Computed values

1. a-InGaZnO (In:Ga:Zn = 5:1:3), O atom (bonded to 4 In; 3.02 Å from the defect) at an O vacancy (charge +2; the missing O was bonded to 2 In and 1 Zn; nearest metals Zn at 2.2 Å, In at 2.3 Å, In at 2.7 Å, Zn at 3.2 Å and In at 3.3 Å): r2SCAN (remark: not checked against measurements; a learned potential made the glass; without the cell's charged background, about 0.2 eV higher per unit of positive charge; with the core hole its sign may differ) O 1s binding energy shift in the initial-state approximation, relative to the O mean in the pristine film 0.67 eV, O 1s binding energy shift in the initial-state approximation, relative to the same atom without the defect 0.14 eV
2. amorphous InGaO_x (In/Ga = 1/1), O atom (neighbours Ga at 1.86 Å (which has 5 O), In at 2.10 Å (5 O), In at 2.17 Å (6 O), Ga at 2.31 Å (5 O)), defect-free, quenched sample 2, 1 eV broadening, energy scale calibrated to ZnO's measured peak: r²SCAN with half a core hole (remark: such values missed their lab check; a learned potential made the glass) O K-edge absorption onset at a cross section of 0.25 Mb 531.74 eV, normalized first moment of the O K-edge XAS spectrum over 528–548 eV 538.83 eV, location of the 1st of 3 maxima in the O K-edge absorption cross-section 533.5 eV, energy position of oxygen K-edge XANES peak 2 of 3 535.3 eV, O K-edge XANES peak position (peak 3 of 3) 539.0 eV
3. rutile TiO2 with 2 Al for Ti and 1 O vacancy in 16 formula units, lowest arrangement found, (101) film at -2% biaxial strain, space group P1, the ideal rutile cell's axes: PBEsol (remark: not checked against measurements; the rutile cell can't hold a distortion that may lower it; for one orientation of the dopants; the cell is polar, so this may be a frozen ferroelectric's response; undoped rutile TiO2 comes out much too soft; includes local shifts around the defects) formal-charge ionic polarization 7.5 μC cm⁻²
4. the aqueous cleavage of the Si-N bond of Si(NH2)3-NHSiF3 (a cluster model of silicon nitride) by OH⁻, 3 further explicit waters, etchant at 1 mol/L, associative path: LC-ωPBE-D3(BJ)/SMD//B3LYP-D4 (remark: this method missed its lab check; the change with temperature is unreliable; ωB97M-V's Si-N barriers are far below those from measured etch rates) log10(k_Eyring/s⁻¹) per bond at 80 °C with 1 mol/L etchant 0.2
5. TaCp(CO) adsorbed on Al-terminated Al3Ta(110): rev-vdW-DF2 net adsorbate charge (Bader partitioning of the electron density) -1.70 e, work-function difference between the surface with and without the adsorbate, one adsorbate per 1.4 nm² -0.11 eV, highest unscaled harmonic adsorbate frequency ω_max 3157 cm⁻¹
6. interfacial B at coincident Mo(110)/3C-SiC(111) (Si-terminated), most stable interstitial site, one solute atom per 0.84 nm², matched at 6:5 surface cells, rotated by 19.5°, SiC strained by 2.3% and 0.2%: r2SCAN (remark: not checked against measurements; an idealized interface, with no sites tried inside the SiC) E_seg vs. interstitial solute in bulk Mo (E_seg < 0: segregation favored) -2.12 eV
7. Cl_O in amorphous Ga-Zn oxide (Ga:Zn = 2:1), at an O site originally bonded to Ga at 1.87 Å, Ga at 1.90 Å, Ga at 1.94 Å: HISS (remark: a learned potential made the glass; not checked against measurements; one site in one model) E_c − ε(-/+) 0.08 eV
8. bare Ru(0001) surface, full inhibitor layer of trichloro(propyl)silane (bound by Si(nPr)Cl3 → SiC3H7Cl* + 2 Cl*), 1.57 nm² cell, 1.3 molecules per nm²: r²SCAN+rVV10 (remark: the first product reacted further) vacuum level relative to the Fermi level, E_vac − E_F 4.51 eV
9. gas-phase formation of Hf(NH2NH)I3 and HI from HfI4 and N2H4 by protonolysis: ωB97M-V//ωB97X-D3(BJ) Eckart tunnelling factor κ at 100 °C for the highest TS 1, Eckart tunnelling factor κ at 200 °C for the highest TS 1, Eckart tunnelling factor κ at 300 °C for the highest TS 1, Eckart tunnelling factor κ at 400 °C for the highest TS 1
10. zinc-blende AlP in F-43m, interstitial Ta, in the growth that favours it most, with chemical potentials relative to the elements of -0.79 eV for Ta: r²SCAN with HSE06 band edges (remark: a lower state may be missing; an unsure finite-size correction; not checked against measurements) defect formation energy of the +5 charge state for E_F at the valence band edge 2.13 eV, defect formation energy of the +3 charge state for E_F at the valence band edge 1.67 eV
11. the gas-phase reaction Ir(acac)(chd) → Ir(acac) + chd, acac: acetylacetonato, chd: 1,3-cyclohexadiene: a collision-limit estimate on ωB97M(2)//PBE0-D3(BJ) (remark: not checked against measurements) upper-bound log10 k(p→∞) at 200 °C, with k in s⁻¹ -28.1, upper-bound log10 k(p→∞) at 300 °C, with k in s⁻¹ -19.7, upper-bound log10 k(p→∞) at 400 °C, with k in s⁻¹ -13.8
12. model native oxide of Mo: a-MoO3, 4.1 OH nm⁻², reaction [C2H3O2]* + Hf(NMe2)4 → NMe2* + [C2H3O2]Hf(NMe2)3* (Hf(NMe2)4 = tetrakis(dimethylamido)hafnium) at a full inhibitor layer of acetic acid (bound by AcOH + OH* → C2H3O2* + H2O; 4.1 per nm²), 1.46 nm² cell, gas at 10 Pa: transition-state theory on r²SCAN+rVV10 (remark: not checked against measurements; a lower path may exist; a structure isn't fully relaxed; from a constrained structure, not a true saddle; includes a rearrangement of the surface; one patch of a glass that a learned potential made; the product can fall back, so it assumes a further step that takes 1 s; the reference layer relaxed to a lower form; with estimated vibrations) base-10 logarithm of the per-site net rate in s⁻¹ at 150 °C, assuming no competing reactions -4.1, base-10 logarithm of the per-site net rate in s⁻¹ at 250 °C, assuming no competing reactions -4.5, base-10 logarithm of the per-site net rate in s⁻¹ at 350 °C, assuming no competing reactions -6.4
13. gas-phase reaction e + SF3Br → SF2Br + F⁺ + 2e: PBE0-D3(BJ)//ωB97X-D3(BJ) (remark: not checked against measurements) 0 K thermochemical threshold energy 21.00 eV
14. gaseous MoO2Cl(OiPr), name: chloro(isopropoxo)dioxomolybdenum: PBE0-D3(BJ)//ωB97X-D3(BJ) (remark: not checked against measurements) IE_v 10.80 eV, EA_v 0.91 eV, electron affinity (adiabatic) 1.84 eV, E(neutral) − E(anion) at the anion's equilibrium geometry 2.56 eV
15. the gas-phase reaction [GaMe2(OMe)]2 → 2 GaMe2(OMe): a collision-limit estimate on r²SCAN-D4//PBE0-D3(BJ) (remark: not checked against measurements) upper-bound log10 k(p→∞) at 200 °C, with k in s⁻¹ -0.4, upper-bound log10 k(p→∞) at 300 °C, with k in s⁻¹ 3.1, upper-bound log10 k(p→∞) at 400 °C, with k in s⁻¹ 5.5
16. Mg in place of one Si atom 1.5 Å below the Si-terminated CoSi2(111) surface: rev-vdW-DF2 (remark: this method missed its lab check on pure metals; the thin clean slab is slightly more stable with its upper planes slid; metastable, as the impurity lies lower away from the site) Mg-for-Si substitution energy vs. solid magnesium and silicon 1.28 eV, segregation energy relative to the equivalent site 6.1 Å below the surface (negative if this site is favored) 0.12 eV